Computed values

3C polytype of SiC (F-43m) with tin substituting for 3.12% of the carbon at a dopant density of 1.5×10²¹ cm⁻³, neutral dopants arranged periodically, fixed undoped r2SCAN cell, without spin-orbit interaction
functional: LAK on r²SCAN geometries
remark: not checked against measurements
number of itinerant carriers in the host bands per dopant: 0.00

C-doped Ge (Fd-3m, 2.0×10²⁰ cm⁻³, 0.463 at.% substitutional C), periodically doped with neutral impurities, r2SCAN cell parameters from before doping, excluding SOC, CB edge read at the L point
functional: DFT (r2SCAN)
remark: not checked against measurements
number of itinerant carriers in the host bands per dopant: 0.00

4H-SiC (P63mc) with Ge on 2.08% of the C sites (1.0×10²¹ cm⁻³), periodic array of neutral dopants, site beside 4 Si (quasi-cubic), at the undoped r2SCAN lattice, site symmetry 3m, no spin-orbit coupling
functional: HSE06 on r²SCAN geometries
remark: not checked against measurements; another form is close in energy, and other methods may prefer it
number of itinerant carriers in the host bands per dopant: 0.00